{"compound": "Fe2Rh6B", "space_group": "Fm-3m", "system": "substitutional C impurity at the B site (CB), 1 of 4 replaced", "method": "PBEsol+DMFT", "maximum dynamically screened moment of a d shell in the paramagnetic state [μB]": 2.903, "largest instantaneous d-shell moment m_inst [μB]": 3.061}
{"compound": "Pt2Si3", "space_group": "P63/mmc", "system": "Na substituting for Si (6-fold site), 1 in 18", "method": "DFT (PBEsol)", "density of states N(E) averaged over approximately EF ± 0.4 eV [states/eV per atom]": 0.302}
{"compound": "La2TaN3O(100) surface", "space_group": "Immm", "system": "thickness t = 5.9 Å", "method": "DFT-LDA", "remark": "doubtful: it includes the strain energy of another functional's geometry", "γ_surf [J/m2]": 1.66}
{"compound": "CuSnBiTe3(010) surface", "space_group": "P21/m", "system": "thickness t = 8.5 Å", "method": "DFT (PBEsol)", "calculated smallest valence-to-conduction band gap at the same k-point [eV]": 0.868}
{"compound": "CaBi2F8", "system": "(100) film, thickness ≈ 8 Å, indices referred to the ordered cell", "method": "BEEF-vdW", "conduction band minimum below the vacuum level [eV]": 4.30}
{"compound": "HgZnSe2", "space_group": "Pmn21", "method": "PET-MAD-S 1.6 (machine-learned potential)", "Hill-averaged shear modulus GH [GPa]": 20.35, "modulus of elasticity (Hill average) [GPa]": 54.05, "Poisson's ratio from the Hill-averaged bulk and shear moduli": 0.328, "longitudinal wave speed cL in a polycrystal [km s⁻¹]": 3.425, "vt (polycrystal) [km s⁻¹]": 1.732, "Debye temperature from elastic constants [K]": 195.3}
{"compound": "Ca6AuZn5", "space_group": "C2/m", "system": "substitutional Al impurity at the Zn site (AlZn) (next to 8 Ca), 1 of 15 replaced", "method": "HSE12s", "density of states N(E) averaged over approximately EF ± 0.4 eV [states/eV per atom]": 0.526}
{"compound": "Ti2SiSb3", "space_group": "P-4m2", "system": "Bi substituting for Sb (9-fold site), 1 in 12", "method": "HSE06 hybrid DFT", "remark": "doubtful: it includes the strain energy of another functional's geometry", "ΔE_sub [eV]": 0.54}
{"compound": "Ti6PtTe2(10-10) surface", "space_group": "P-62m", "system": "thickness t = 12.5 Å", "method": "DFT (PBEsol)", "density of states N(E) averaged over approximately EF ± 0.2 eV [states/eV per atom]": 1.295}
{"compound": "LaTeO4F", "space_group": "C2/m", "method": "DFT-LDA", "remark": "doubtful: it includes the strain energy of another functional's geometry", "E_form [eV atom⁻¹]": -2.37}
{"compound": "CdSbO2Cl", "space_group": "P21/m", "method": "DFT (PBEsol)", "harmonic mean of the directional hole effective masses [m_0]": 1.117, "Hill-averaged shear modulus GH [GPa]": 19.31, "modulus of elasticity (Hill average) [GPa]": 52.00, "Poisson's ratio from the Hill-averaged bulk and shear moduli": 0.346, "longitudinal wave speed cL in a polycrystal [km s⁻¹]": 3.815}
{"compound": "CaMgYZn(110) surface", "space_group": "F-43m", "system": "thickness t = 7.8 Å", "method": "HSE06 hybrid DFT", "remark": "doubtful: it includes the strain energy of another functional's geometry", "γ_surf [J/m2]": 0.85}
{"compound": "CrRh2(010) surface", "space_group": "Cmcm", "system": "thickness t = 6.8 Å", "method": "r2SCAN meta-GGA", "density of states N(E) averaged over approximately EF ± 0.2 eV [states/eV per atom]": 1.466}
{"compound": "Ti4Co3", "space_group": "R-3", "system": "neutral Ti vacancy (VTi) (next to 8 Ti), supercell of 28 atoms", "method": "PBEsol+DMFT", "maximum dynamically screened moment of a d shell in the paramagnetic state [μB]": 0.530, "largest instantaneous d-shell moment m_inst [μB]": 1.742}
{"compound": "K3Ag2AuAs2", "space_group": "C2/m", "method": "r2SCAN meta-GGA", "cell volume per atom [A^3/atom]": 27.6}
{"compound": "KOsOBr4", "system": "sheet", "method": "optB86b-vdW", "density of states N(E) averaged over approximately EF ± 0.4 eV [states/eV per atom]": 0.721}
{"compound": "ZrTi3Sb2P2", "space_group": "P3m1", "system": "neutral Ti-on-Sb antisite (TiSb) (next to 6 Ti), supercell of 32 atoms", "method": "r²SCAN+rVV10", "density of states N(E) averaged over approximately EF ± 0.4 eV [states/eV per atom]": 0.579}
{"compound": "Sc6O5(010) surface", "space_group": "C2/m", "system": "thickness t = 4.7 Å", "method": "r2SCAN meta-GGA", "density of states N(E) averaged over approximately EF ± 0.2 eV [states/eV per atom]": 0.590}
{"compound": "BaCa6", "space_group": "R-3", "system": "(11-20) surface, 8.2 Å film", "method": "DFT (PBEsol)", "density of states N(E) averaged over approximately EF ± 0.2 eV [states/eV per atom]": 1.512}
{"compound": "PtPd6Ag", "space_group": "Fm-3m", "method": "r2SCAN meta-GGA", "unit-cell edge length a [angstrom]": 7.863}
{"compound": "In2Al2PSb3", "space_group": "Pm", "system": "neutral Sb vacancy (site 1 of 3), 32-atom cell", "method": "r2SCAN meta-GGA", "average outward breathing displacement of the defect's nearest neighbours [angstrom]": -0.267, "greatest distance moved by any host atom [angstrom]": 0.953}
{"compound": "SrAuAs", "space_group": "P-6m2", "system": "neutral As interstitial, 36-atom cell, from the pure elements", "method": "HSE06 hybrid DFT", "remark": "doubtful: it includes the strain energy of another functional's geometry", "formation energy E_f [eV]": 1.87}
{"compound": "ScHfRhCo", "space_group": "F-43m", "method": "r2SCAN meta-GGA", "total magnetic moment per atom [μ_B/atom]": 0.26}
{"compound": "AlP", "space_group": "P42/mnm", "system": "(001) surface, 15.6 Å film", "method": "WC", "remark": "doubtful: it includes the strain energy of another functional's geometry", "γ_surf [J/m2]": 0.92}